Simulation summary

molybdenum diphosphide (Cmc2_1, #36) was studied in r2SCAN, where its density of states within about 0.4 eV of the Fermi level equals 0.167 states/eV per atom.